DFT results

Σ3 (55-1)/(117)[1-10] ATGB in fcc Al was studied in DFT-r2SCAN, where its distance from the center of the largest interstitial hole to the nearest nucleus equals 2.13 Å. an isolated system of one neutral selenium atom and one neutral rubidium atom (lowest-energy spin-unrestricted solution found) was studied in scalar-relativistic r2SCAN, where its ⟨S²⟩(R = 0.7 Å) equals 0.75, its ⟨S²⟩(R = 0.8 Å) equals 0.75, its ⟨S²⟩(R = 0.9 Å) equals 0.75, its ⟨S²⟩(R = 1 Å) equals 0.75, its ⟨S²⟩(R = 1.1 Å) equals 0.75 and its ⟨S²⟩(R = 1.2 Å) equals 0.75. Within ωB97M-V//ωB97X-D3(BJ), the gas-phase dissociation AlCl2(Me-amd) → AlCl2 + Me-amd (Me-amd: N,N'-dimethylacetamidinato) (remark: not checked against measurements) is found to have a bond dissociation energy D_0 of 5.38 eV. Within harmonic transition-state theory on RPBE//rev-vdW-DF2, Al(CH3)2* + CuI* → Al(CH3)2I* + Cu* on θ-CuAl2(001) (Al termination) (remark: the surface itself rearranges) is found to have a log10 kb (s⁻¹ per site, unit coverages) at 300 °C of 5.8. Within transition-state theory with Eckart tunneling on PW6B95-D3(BJ)//ωB97X-D3(BJ), the gas-phase reaction MoCl5 + Si(OH)(OSiH3)3 → Mo(OH)Cl4 + SiCl(OSiH3)3 (second reactant: a molecular model of a lone silanol; surface modeled: silica) (remark: not checked against measurements) is found to have a log10 k_HPL at 100 °C (k in cm³/molecule/s) of -23.2, a log10 k_HPL at 200 °C (k in cm³/molecule/s) of -22.1, a log10 k_HPL at 300 °C (k in cm³/molecule/s) of -21.3 and a log10 k_HPL at 400 °C (k in cm³/molecule/s) of -20.7. Within DFT-HSE06, wurtzite-type AlN with magnesium substituted on 4.17% and tin on 4.17% of the cation sites (zero external stress, random alloy modelled by one Al44Mg2Sn2N48 SQS) (remark: the same calculation in r2SCAN+rVV10 missed its lab check) is found to have a kt² of 7.4 %. La on the Hf sublattice at the 180° domain boundary on (010) in polar orthorhombic HfO2 (Pca2_1, No. 29) (with the tetragonal pattern kept and the polar layers in register, at -1% biaxial strain across the polar axis, charge -1, defect at (0, 0, 0) of the non-polar parent's cell, one defect per 53 Å² of wall) was studied in PBEsol on r2SCAN+rVV10 geometries (remark: not checked against measurements; the wall slides freely from some places; uncorrected for its images' field, which can attract the wall), where its E_bind (defect–wall, positive when attractive) equals 0.265 eV. Within PBE0-D3(BJ), the gas-phase reaction CuCl(OH2) → CuCl + H2O (remark: this method missed its lab check) is found to have a BDE_298 of 112.7 kJ mol⁻¹ and a ΔS(298 K, 1 bar) for the reaction of 124 J/(mol K). Within rev-vdW-DF2//r2SCAN+rVV10, the etch reaction 1/2 La2O3(s) + 3 Hacac(g) → La(acac)3(g) + 1.5 H2O(g) of La2O3(s) in P-3m1 (remark: only r2SCAN+rVV10 has a lab check's verdict) is found to have a total reaction energy per atom removed of -0.26 eV. Within r2SCAN+rVV10, the reaction OH* + aniline → NHPh* + H2O on Cu2O(100) with 5.6×10¹⁴ cm⁻² bridging OH (copper native oxide model) (1.43 nm² supercell) is found to have a q_Bader of the reacting O atom at the transition state of -1.24 e, a q_Bader of the reacting N atom at the transition state of -1.19 e and a q_Bader of the reacting H atom at the transition state of 0.59 e. Within r2SCAN on r2SCAN+rVV10 geometries, a surface Co atom (bonded to 7 Si, and to Si of the adsorbate; 0.5 Å below the adsorbate-free surface's top heavy atom; one of 2 alike) beside reacted trisilylamine (split into H7NSi3 (on Co and Si), H (on Co) and H (on Co and Si)) on clean Si-Co-Si trilayer-terminated CoSi2(111) (coverage = 0.91/nm2) (remark: other products may be lower) is found to have a Bader effective charge of cobalt in the ground state of -1.24 e and a Bader charge on core-ionised Co, counting the hole's positive charge of -0.92 e. Within transition-state theory on HSE06-D3(BJ)//r2SCAN+rVV10, the reaction O-H* + APTES → O-Si(OEt)2(C3H8N)* + EtOH (APTES = (3-aminopropyl)triethoxysilane) on a-HfO2 slab with 6.7 surface OH per nm² (A = 1.19 nm², P = 10 Pa) (remark: r2SCAN+rVV10 missed its lab check on sticking probabilities; one patch of a glass that a learned potential made; with estimated vibrations) is found to have a log10 of the net rate per site in s⁻¹ at 150 °C, ignoring competing reactions of 0.7, a log10 of the net rate per site in s⁻¹ at 250 °C, ignoring competing reactions of 2.8, a log10 of the net rate per site in s⁻¹ at 350 °C, ignoring competing reactions of 3.8 and a log10 of the net rate per site in s⁻¹ at 450 °C, ignoring competing reactions of 3.0. the aqueous [VOF2(H2O)3]⁺/[VOF2(H2O)3] redox couple was studied in ωB97M-V/SMD//B3LYP-D4 with 12 explicit outer waters (remark: the method's mean absolute error on like measurements is 0.19 V), where its E⁰ vs. standard hydrogen electrode equals 1.44 V. Within transition-state theory with Eckart tunneling on r2SCAN-D4//ωB97X-D3(BJ), vapor-phase H2 addition to MoOCl3 producing MoH(OH)Cl3 (remark: not checked against measurements; may be far slower at low pressure) is found to have a log10 k_HPL at 100 °C (k in cm³/molecule/s) of -33.6, a log10 k_HPL at 200 °C (k in cm³/molecule/s) of -29.3, a log10 k_HPL at 300 °C (k in cm³/molecule/s) of -26.4 and a log10 k_HPL at 400 °C (k in cm³/molecule/s) of -24.3. Within r2SCAN+rVV10//rev-vdW-DF2, the decomposition of surface-bound CH2C(O)CHC(CH2)O to surface-bound CH2C(O)CHC(CH)O and H on Rh(111) with 3.0 coadsorbed I atoms per nm² (surface cell area 1.01 nm²) (remark: the same calculation in rev-vdW-DF2 missed its lab check on clean surfaces' barriers; the slab's lower magnetic state isn't used) is found to have an activation energy from the adsorbed reactant of 1.19 eV, an Ea,rev (from separately adsorbed products) of 0.69 eV and a change in apparent activation energy relative to the clean surface, both measured from the gas phase of 0.25 eV. gaseous Sn(OH)4 (name: tetrahydroxotin) was studied in binary-encounter-Bethe (BEB) theory on Hartree-Fock orbitals with an ωB97M-V threshold (remark: not checked against measurements), where its Maxwellian-averaged ionization rate coefficient at an electron temperature of 2 eV equals 6.5e-17 m³/s, its Maxwellian-averaged ionization rate coefficient at an electron temperature of 3 eV equals 8.2e-16 m³/s, its Maxwellian-averaged ionization rate coefficient at an electron temperature of 5 eV equals 7.5e-15 m³/s and its Maxwellian-averaged ionization rate coefficient at an electron temperature of 10 eV equals 5.1e-14 m³/s. HN(CH3)2 adspecies on the Al termination of RuAl(100) was studied in rev-vdW-DF2 (remark: this method missed its lab check on binding energies), where its G_ads (harmonic), 10 Pa, 200 °C equals 0.16 eV, its G_ads (harmonic), 10 Pa, 300 °C equals 0.42 eV and its G_ads (harmonic), 10 Pa, 400 °C equals 0.67 eV. Within DFT-r2SCAN, B2 RhTi in Pm-3m, cubic (remark: not checked against measurements; the lattice has imaginary phonons at 295 K in one or more functionals) is found to have a G/A (ballistic) across (001) of 1.38 ×10¹⁵ S/m², a G/A (ballistic) across (110) of 1.40 ×10¹⁵ S/m², a G/A (ballistic) across (111) of 1.42 ×10¹⁵ S/m² and a ⟨G/A⟩ in the ballistic limit, averaged over all plane normals of 1.40 ×10¹⁵ S/m². The reaction MoCl5 → MoCl4* + Cl* at a full inhibitor layer of 1,2,4-triazole (bound by triazole → C2H3N3*; 2.6 per nm²), less one molecule per cell, on clean Mo(110) (A = 1.54 nm², P = 10 Pa) was studied in transition-state theory on optB88-vdW//r2SCAN+rVV10 (remark: not checked against measurements; an upper limit; with estimated vibrations), where its log10 of the reaction probability per surface collision at 400 °C equals 0.0. Within transition-state theory on rev-vdW-DF2//r2SCAN+rVV10, the reaction HfCp2Cl2 → Hf(C5H5)2Cl* + Cl* (HfCp2Cl2 = dichlorobis(cyclopentadienyl)hafnium) at a full inhibitor layer of acetic acid (bound by AcOH → C2H3O2* + ½ H2; 7.6 per nm²), less one molecule per cell, on bare Ru(0001) (1.57 nm² cell, gas at 10 Pa) (remark: not checked against measurements; a product has no bond to the surface, and might desorb; an unconfirmed saddle; the product can fall back, so it assumes a further step that takes 1 s; with estimated vibrations) is found to have a log10 of the net rate per site in s⁻¹ at 150 °C, ignoring competing reactions of -19.9, a log10 of the net rate per site in s⁻¹ at 250 °C, ignoring competing reactions of -16.5 and a log10 of the net rate per site in s⁻¹ at 350 °C, ignoring competing reactions of -14.7. Within PBEsol ΔSCF on HSE06 geometries, a Si atom (bonded to 1 O at 1.64 Å and 3 Si at 2.31 to 2.34 Å; 2.4 Å into the Si0.75Ge0.25 from the interface) in a stack of SiO2 on Si0.75Ge0.25(001) strained to Si (remark: atoms' shifts narrowly missed their lab check; one small model of the interface; the alloy is an ordered stand-in; the frozen core made Si's shifts 12% too large in test molecules) is found to have a Si 2p XPS peak shift toward higher binding energy from the average position inside the Si0.75Ge0.25 of 0.40 eV, an initial-state Si 2p binding-energy shift with respect to the average line position in the Si0.75Ge0.25 interior of 0.01 eV and a total minus initial-state Si 2p core-level shift (both relative to the mean line inside the Si0.75Ge0.25) of 0.39 eV. Within r2SCAN+rVV10, Pca2₁ HfO2 with 6.25% Ti on the cation sites (uniform cation-plane-crossing switching path through Pbcm (oxygen crosses), (111) film, ε_biax = +2%, one quasirandom Hf30Ti2O64 cell) (remark: this method missed its lab check; real films switch at far lower fields) is found to have an ideal coercive field from the steepest point of the switching energy profile, forward of 16.6 MV/cm and a backward-switching intrinsic Ec, from the steepest gradient of the energy–polarization path of 17.4 MV/cm. Within r2SCAN on r2SCAN+rVV10 geometries, a Cl atom (bonded to Hf) of intact adsorbed HfCl4 on clean β-Si3N4(0001) slab (coverage = 0.67/nm2) (remark: the surface is metastable, as it has a lower form; partly dissociated, with a bond stretched by over 18%) is found to have a Bader effective charge of chlorine in the ground state of -0.62 e, a Bader charge on core-ionised Cl, counting the hole's positive charge of 0.08 e and a core-hole-induced increase in the adsorbate's Bader electron count (overestimates CT) of 0.33. Within CCSD(T)//ωB97X-D3(BJ), gaseous CHFClI (name: chlorofluoroiodomethane) (remark: not checked against measurements) is found to have an adiabatic electron affinity (anion is a weakly bound complex of fragments) of 1.32 eV. Bi-doped brookite TiO2 (2 Bi on Ti sites and 1 oxygen vacancy per 8 f.u.) (energetically preferred among sampled configurations, mechanically free, P1 structure) was studied in r2SCAN+rVV10 (remark: not checked against measurements; the brookite cell is partly reconstructed; the brookite cell's phonons weren't tested), where its shortest cell length equals 5.196 Å, its length of the second-longest cell vector equals 5.527 Å, its largest unit cell length equals 9.903 Å, its volume per f.u. equals 35.17 Å3 and its largest deviation of an atom from its ideal position equals 1.18 Å. the gas-phase reaction SiI3OCH3 → SiHI3 + HCHO was studied in transition-state theory on CCSD(T)//PBE0-D3(BJ) with Lindemann falloff (remark: the same calculation in ωB97M-V missed its lab check on main-group rates), where its log10 of the first-order rate constant in s⁻¹ at 300 °C under 100 Pa of N2 equals -17.2. Within rev-vdW-DF2//r2SCAN+rVV10, the reaction N-H* + N-AlMeCl* → (N)2AlCl* + CH4 (later ligand exchange; following N-H* + AlMe2Cl → N-AlMeCl* + CH4; the grafted Al is bonded to one N and one NH2 of the surface) on AlN(10-10) with NH2 on every surface Al and H on every surface N, one per atom (0.93 nm² surface cell) (remark: not checked against measurements) is found to have a reaction energy to separated products at the most favorable site found of 0.40 eV. The band of the Hf-Cl stretch of Cl bonded to Hf (mixed with the motion of the slab's own bonds; the higher in wavenumber of 2 such; one mode per cell) at the reacting site after the step N-H* + HfCl4 → N-HfCl3* + HCl on Si(100)-(2×1), with one NH2 and one H on each dimer, and every NH2 on the same side of the row (1.2 nm² cell) was studied in rev-vdW-DF2 (remark: the product may have lower forms; less sure, as it couples to atoms that were held), where its harm. freq. equals 373 cm^-1. The reaction Sr-O + H2O → Sr-OH + H-O of one molecule with one Sr-O bond in vitreous SrTiO3 (at one 2.65 Å bond picked as typical, with the attacked Sr bonded to 7 O, and the leaving O to 1 Ti and 3 Sr at angles of 101°, 116° and 125° to the bond, with the molecule beside it, before it reacts) was studied in r2SCAN+rVV10 (remark: a learned potential made the glass; other bonds change too), where its net Bader charge of the strontium atom under attack equals 1.64 e, its Bader charge on the leaving O atom equals -1.34 e, its net atomic charge of the molecule's O from Bader analysis equals -1.38 e and its Bader charge on the transferred H atom equals 0.63 e. Within RPBE//rev-vdW-DF2, the reaction Ta((CH3)3CN)* → Ta(CH3C(CH2)(CH3)N)* + H* on Al-terminated Al3Ta(110) (remark: the barrier may be too low, as DFT didn't follow the whole path) is found to have an activation energy from the adsorbed reactant of 1.13 eV. The reaction [C6H5S]* + Ru(EtCp)2 → EtCp* + [C6H5S]Ru(EtCp) (Ru(EtCp)2 = bis(ethylcyclopentadienyl)ruthenium) at a full inhibitor layer of benzenethiol (bound by PhSH → C6H5S* + ½ H2; 2.8 per nm²) on clean (100) surface of TiN (A = 1.78 nm², P = 10 Pa) was studied in transition-state theory on r2SCAN+rVV10 (remark: not checked against measurements; from a constrained structure, not a true saddle; the constraint may raise the top; the products lie above the transition state; with estimated vibrations), where its log10 of the net rate per site in s⁻¹ at 150 °C, ignoring competing reactions equals -28.5, its log10 of the net rate per site in s⁻¹ at 250 °C, ignoring competing reactions equals -22.4 and its log10 of the net rate per site in s⁻¹ at 350 °C, ignoring competing reactions equals -18.4. Within HSE06 ΔSCF on r2SCAN geometries, a pair made of a native O interstitial and H in an interstitial position in GaInO4Zn in P2/m, monoclinic (Ga and Zn ordered in rows, charge -1, atom: O with 1 H at 0.96 Å, 1 Ga at 1.92 Å, 2 Zn at 1.93 to 1.94 Å and 3 O at 2.35 to 2.40 Å, part of the defect) (remark: such values missed their lab check) is found to have an O 1s XPS chemical shift vs. the mean of all oxygen sites in the defect-free crystal of 0.19 eV.